First-principles data

We ran r²SCAN+rVV10 on the etch step (*Ge)2SiCl2 + Cl(g) → (*Ge)SiCl3 + *Ge• (Cl• breaking the Si-Ge back bond, from the Si side; once the site has reacted with 1 Cl2; Ge in place of two of the site's Si neighbours) on Cl-terminated Si(100)-(2×1), one Cl per dimer atom (1.18 nm² supercell) (remark: includes the strain of a crowded layer; the saddle may be that of another motion) and found that its silicon-chlorine distance in the transition-state geometry, for the bond that forms is 3.87 angstrom, its Si-Ge separation at the saddle point (bond broken in the reaction) is 2.46 angstrom and its lower bound on the imaginary-mode wavenumber of the transition state is 16 cm-1.
When an O vacancy near the interface of amorphous HfO2 on amorphous InGa3Zn2O8 (0.1 Å into the amorphous HfO2 from interface 2, at a site bonded to 2 Hf + 1 In + 1 Zn, Fermi level at the VBM of amorphous InGa3Zn2O8, against O2 molecules) is calculated with HISS (remark: one site in one model; not checked against measurements), the formation energy of the defect with charge q = 0 is 4.17 eV.
When the gas-phase dissociative ionization e⁻ + Nb(NtBu)Cl3 → NbCl3⁺ + NtBu + 2 e⁻ is calculated with r²SCAN-D4//ωB97X-D3(BJ) (remark: not checked against measurements), the 0 K thermochemical threshold energy is 13.44 eV.
When interstitial B in 2H-MoSe2 [P63/mmc] is calculated with DFT-HSE06 (remark: a lower state may be missing; this method missed its lab check on levels), the zero-phonon line for electron capture in charge state 0 is 0.72 eV, the structural relaxation energy after a defect of charge 0 captures an electron is 0.32 eV, the average phonon energy ⟨ħω⟩ for electron trapping at a defect of charge 0 is 41 meV, the lower-bound estimate of the Huang–Rhys parameter S for electron trapping in charge state 0 is 7.7, the classical barrier height E_b for radiationless electron capture at defect charge 0 is 0.13 eV and the luminescence peak if a centre of charge 0 captures an electron radiatively is 0.40 eV.